Computed values

amorphous multicomponent oxide with In, Ga and Zn cations in a mole ratio of 2:3:1, O atom (bonded to 1 In and 2 Ga; to 2 In and 2 Ga without the defect; 3.48 Å from the defect) at interstitial H (charge -1; as a hydroxyl; nearest metals Zn at 2.3 Å, Zn at 2.4 Å, Ga at 2.5 Å, Ga at 2.6 Å and Zn at 2.7 Å) by r²SCAN (remark: not checked against measurements; a learned potential made the glass; metals trap two of the electrons, and in HSE06 such forms are almost never as stable as charge +1; without the cell's charged background, about 0.2 eV higher per unit of positive charge; with the core hole its sign may differ) → initial-state chemical shift of the O 1s binding energy from its mean in the defect-free film -0.32 eV, defect-induced initial-state shift in the O 1s binding energy of the same atom -0.56 eV